Calculated properties

NaLi2PBr6 [No. 148] was studied in GGA-PBEsol, where its V/N equals 25.8 Å^3/atom. Na3LaO3 [No. 221] was studied in PET-OMAD-S (machine-learned potential), where its V/N equals 16.6 Å^3/atom. PbCd5Te2S4 [No. 1] was studied in PBEsol+D3(BJ), where its V/N equals 27.5 Å^3/atom. Sc6As2PSe3 [No. 12] was studied in HSE03, where its V/N equals 19.9 Å^3/atom.